| Crystal | Symmetry | Case | Functional | Remark | Result |
|---|---|---|---|---|---|
| free-standing (001) slab of polar orthorhombic (Pca21) Hf0.5Zr0.5O2 with 6 cation layers | - | spontaneous polarization along c, Hf and Zr on alternating atomic planes, 1 F⁻ per 26 Å² added at the positive surface with an equal number of O exchanged for F at the negative one | HSE06 on r²SCAN+rVV10 geometries | not checked against measurements | surface energy (mean of both faces, relative to the crystal and free HF and H2O at 0 K) 1.00 J/m2; energy relative to the bulk monoclinic (P21/c) phase and free HF and H2O at 0 K 341.5 meV per cation; energy of the crystal that it was cut from relative to the bulk monoclinic (P21/c) phase 67.1 meV per cation; vacuum level at the polarization's positive face minus that at its negative face -0.89 eV |
| free-standing (112) slab of tetragonal (P42/nmc) HfO2 with 8 cation layers | - | Miller indices referred to a 3.6 × 3.6 × 5.2 Å cell, 3 HF adsorbed per 36 Å² surface cell on each side | r²SCAN on r²SCAN+rVV10 geometries | not checked against measurements; it may have no barrier to the lower form; only metastable | surface energy (mean of both faces, relative to the crystal and free HF at 0 K) -1.07 J/m2; energy relative to the bulk monoclinic (P21/c) phase and free HF at 0 K -157.3 meV per cation; energy change from the bare film (per HF taken up, negative if favorable) -2.200 eV |
| free-standing (100) slab of polar orthorhombic (Pca21) ZrO2 with 6 cation layers | - | polar axis ∥ c, 1 O_ads (peroxide)/26 Å² on each face | HSE06 on r²SCAN+rVV10 geometries | not checked against measurements; it may have no barrier to the lower form; only metastable | surface energy (mean of both faces, relative to the crystal and free O2 at 0 K) 1.51 J/m2; energy relative to the bulk monoclinic (P21/c) phase and free O2 at 0 K 467.0 meV per cation; energy change from the bare film (per O added as a peroxide, taking up O2, negative if favorable) 0.220 eV; magnitude of the difference between its faces' vacuum levels 0.00 eV; change in ionisation energy from the bare film (from the bulk band edge, mean of both faces) -0.09 eV |
| a free-standing (112) film of 6 cation layers cut from anatase (I41/amd) TiO2 | - | with 1 HF taken up on each face per 29 Å² cell | r²SCAN on r²SCAN+rVV10 geometries | not checked against measurements | surface energy (mean of both faces, relative to the crystal and free HF at 0 K) 0.10 J/m2; energy change from the bare film (per HF taken up, negative if favorable) -1.616 eV |
| Ni2Si(001) surface | Pnma, no. 62 | outer planes as cut: Si/Ni/Ni/Si at depths of 0.0/0.6/1.3/1.9 Å, axes: 5.0 × 3.7 × 7.0 Å | RPBE//rev-vdW-DF2 | not checked against measurements | surface energy (at mid-range chemical potentials) 1.85 J/m2 |